{"formula": "gas-phase reaction Rh(acac)(chd) + H2 → RhH(chd) + Hacac", "case": "acac: acetylacetonato, chd: 1,3-cyclohexadiene", "xc": "transition-state theory on r2SCAN-D4//PBE0-D3(BJ)", "remark": "not checked against measurements; the saddle lies below the separated products; oxidative addition wasn't searched", "log10 of the pseudo-first-order rate constant in s⁻¹ at 100 Pa of co-reactant and 200 °C": -8.7, "log10 of the pseudo-first-order rate constant in s⁻¹ at 100 Pa of co-reactant and 300 °C": -5.3, "log10 of the pseudo-first-order rate constant in s⁻¹ at 100 Pa of co-reactant and 400 °C": -3.1}
{"formula": "monoclinic (P21/c) HfO2 with Al on 12.5% of the cation sites and compensating vacancies on 3.12% of the O sites", "case": "clamped to the polar phase's (111) plane at -2% biaxial strain, in its own lowest orientation, one quasi-random Hf28Al4O62 cell", "xc": "r2SCAN+rVV10", "Born effective charge Z* of Al (average) [e]": 3.28, "Born effective charge Z* of Hf (average) [e]": 5.07, "Born effective charge Z* of O (average) [e]": -2.50}
{"formula": "SiOCH model surface of methylated a-SiO2 (2.8 Si-CH3/nm², 1.4 OH/nm²)", "case": "isopropanol adsorbed, cell footprint 1.45 nm²", "xc": "transition-state theory on optB88-vdW//r2SCAN+rVV10", "remark": "not checked against measurements; one patch of a glass that a learned potential made; the slab may have a lower form", "activation energy of non-dissociative desorption at 250 °C (Arrhenius) [eV]": 0.85, "150 °C rate constant for desorption as the intact molecule, as log10(k/s⁻¹)": 6.9, "250 °C rate constant for desorption as the intact molecule, as log10(k/s⁻¹)": 8.8, "350 °C rate constant for desorption as the intact molecule, as log10(k/s⁻¹)": 10.1, "450 °C rate constant for desorption as the intact molecule, as log10(k/s⁻¹)": 11.1}
{"formula": "CuAl2 (copper dialuminide)", "sg": "I4/mcm", "case": "Ga-on-Al substitution, chemical potentials bounded by the elemental phases or spontaneous vacancy formation, competing compounds not considered", "xc": "RPBE on r2SCAN geometries", "remark": "not checked against measurements", "dissolution energy of Ga from bulk Ga (Cu-rich) [eV]": -0.06, "dissolution energy of Ga from bulk Ga (Al-rich) [eV]": 0.17}
{"formula": "Mo(110) with one threefold-site O atom per two top-layer Mo atoms (2×1 periodicity)", "case": "O atom (bonded to H and C, and to 2 Mo of the surface) of intact adsorbed EtOH, θ = 0.89 nm⁻²", "xc": "r2SCAN on r2SCAN+rVV10 geometries", "Bader atomic charge q(O) in the electronic ground state [e]": -1.22, "O Bader charge (core-hole state, incl. hole charge) [e]": -0.83, "Bader electrons gained by the adsorbate upon core-hole creation (overestimates the charge transfer)": 0.36}
{"formula": "RhAl thermal ALD on Al/Rh-terminated RhAl(110) using sequential pulses of Rh(acac)3, AlI3 and H2", "case": "doses: 10 Pa for 2 s then 100 Pa for 10 s then 100 Pa for 10 s, with 5 s purges, acac: acetylacetonate", "xc": "a mean-field microkinetic model on RPBE//rev-vdW-DF2 (worse than guessing on published processes)", "remark": "this model missed its lab check; the model has no sink for the precursor's carbon, so any that stays limits growth; no growth of RhAl; that may be false, as this functional puts deposition too far uphill", "net number of Al atoms deposited per unit area per cycle at 400 °C [atoms/nm²]": 0.00, "net number of Rh atoms deposited per unit area per cycle at 400 °C [atoms/nm²]": 0.00}
{"formula": "gaseous Te(NH2)", "case": "name: amidotellurium", "xc": "ωB97M-V//ωB97X-D3(BJ)", "remark": "a ground state's spin is unsure", "ΔE_relax (cation, neutral geometry → cation geometry) [eV]": -0.03}
{"formula": "the aqueous cleavage of the Si-Si bond of SiH2(SiH3)-SiH3 (a cluster model of silicon) by HO2⁻ (keeping its O-O bond)", "case": "3 further explicit waters, etchant at 1 mol/L, associative path", "xc": "r2SCAN-D4/SMD//B3LYP-D4", "remark": "this method missed its lab check", "ΔG of the reactant complex vs. separated reactants (25 °C) [kJ mol⁻¹]": 24.2, "Gibbs free energy change at 25 °C from the separated reactants to transition state 1 (Si-O bond-forming step) [kJ mol⁻¹]": 29.5, "Gibbs free energy of the first intermediate (adduct) relative to the separated reactants at 25 °C [kJ mol⁻¹]": 20.2, "G(INT2) − G(separated reactants) at 25 °C (bond broken, new group on the center) [kJ mol⁻¹]": 55.9, "relative Gibbs energy of the post-reaction complex (25 °C, separated reactants as zero) [kJ mol⁻¹]": -52.7}
{"formula": "Cl dopant at the O site of amorphous In-Zn-O with cation ratio In:Zn = 1:2", "case": "O position with first-shell Zn at 1.87, 1.89 Å and In at 2.13 Å in the undefected host, E_F at the CB minimum, (1/2)Cl2 and (1/2)O2 as energy references", "xc": "HISS", "remark": "a learned potential made the glass; not checked against measurements; one site in one model; includes a lasting rearrangement of the glass", "formation energy in charge state -1 [eV]": 2.43}
{"formula": "cyclo[C(CHCH2)CH(O)CHCHCHCH]* + O* → cyclo[C(CHCH)CH(O)CHCHCHCH]* + OH* on Ru(10-15)", "xc": "rev-vdW-DF2", "remark": "this method missed its lab check", "E_a relative to separately adsorbed reactants [eV]": 1.65}
{"formula": "non-crystalline Al2O3 layer over a non-crystalline InGaZnO4 underlayer", "case": "O atom (bonded to 1 Zn at 1.93 Å and 3 In at 2.15 to 2.21 Å; 2.5 Å from the defect's centre; 3.1 Å into the amorphous InGaZnO4 from the interface) at an O vacancy with added NH (charge 0; 1.2 Å into the amorphous InGaZnO4 from the interface) in a stack", "xc": "hybrid DFT (HSE06)", "remark": "one small model of the interface", "IAO atomic charge of oxygen in the electronic ground state [e]": -0.97}
{"formula": "gaseous GeCl3(NEtMe)", "case": "name: trichloro(ethylmethylamino)germane", "xc": "ωB97X-D3(BJ)", "θ_max(Cl–Ge–N) [degrees]": 114}
{"formula": "gaseous N,N'-di-tert-butylacetamidine (HtBu-amd)", "case": "C atom (bonded to 3 H and C; C-C 1.52 Å), isolated molecule", "xc": "r2SCAN on r2SCAN+rVV10 geometries", "Bader atomic charge q(C) in the electronic ground state [e]": -0.06, "C Bader charge (core-hole state, incl. hole charge) [e]": -1.12}
{"formula": "gas-phase reaction between NbBr5 and CH3 yielding NbBr4 and CH3Br by abstraction", "xc": "transition-state theory with Eckart tunneling on ωB97M-V//ωB97X-D3(BJ)", "remark": "not checked against measurements", "log10 P_rxn (per collision, T = 100 °C, high-pressure limit)": -5.0, "log10 P_rxn (per collision, T = 200 °C, high-pressure limit)": -4.6, "log10 P_rxn (per collision, T = 300 °C, high-pressure limit)": -4.4, "log10 P_rxn (per collision, T = 400 °C, high-pressure limit)": -4.2}
{"formula": "amorphous Ga-Zn-O with Ga:Zn = 5:1", "case": "Ga atom (neighbours O at 1.91, 1.92, 1.94, 1.96 and 1.98 Å; nearest metal Ga at 2.83 Å; 4.82 Å from the defect) at an O vacancy (charge +1; the missing O was bonded to 2 Ga and 1 Zn; nearest metals Ga at 1.6 Å, Zn at 2.0 Å, Ga at 2.5 Å, Ga at 2.8 Å and Ga at 3.2 Å)", "xc": "HSE06 on r2SCAN geometries", "remark": "a learned potential made the glass; this form is never the stable one in HSE06", "integrated s spin density within the atom's PAW sphere [electrons]": 0.003, "p-projected spin density integrated over the atomic PAW sphere [electrons]": 0.002, "d-orbital spin population in the atom's PAW sphere [electrons]": 0.001}
{"formula": "gaseous CoF(OH)⁻", "case": "triplet, anion of: fluoro(hydroxo)cobalt", "xc": "ωB97X-D3(BJ)", "ZPE [eV]": 0.366}